Calculated properties

Formula; Symmetry; System; Method; Remark; net magnetization [μ_B/atom]
Sn₂Pt₂YGd; No. 160; -; DFT (PBEsol); -; 1.26
FePS₃; No. 12; -; DFT-LDA; -; 0.78
RuZrPb₂O₆; No. 123; -; LAK; doubtful; 0.21
HfNi12Ga3; P4/mmm; +1% biaxial strain in the (001) plane; DFT-LDA; -; 0.00
Mg₂Co₃Fe₃C₂; No. 99; -0.5% uniaxial strain along [110]; DFT (PBEsol); -; 0.51
PbCo; No. 221; on the lattice of CoSn; r2SCAN meta-GGA; -; 0.52
Ag₂CrTa₂; No. 69; at 7.5 GPa; DFT (PBEsol); -; 0.69
WNi₃Li₄O₈; No. 166; -; PBE+U; -; 0.38
TiWZr₂O₈; No. 6; -; r²SCAN+rVV10; -; 0.17
BaMnSb2; I4/mmm; -; SCAN; not the ground state; 1.18
NbNiCa₂O₆; No. 11; -; r2SCAN meta-GGA; -; 0.10
AlInCo₄Ru₂; No. 166; -; SCAN; -; 1.21